First-principles data

Calculations on the gas-phase dissociation hfac → CF3CCHC(O)CF3 + O (parent molecule: the neutral radical of the hexafluoroacetylacetonato ligand) with r²SCAN-D4//ωB97X-D3(BJ) (remark: not checked against measurements) yield a bond strength (BDE, 0 K) of 5.40 eV.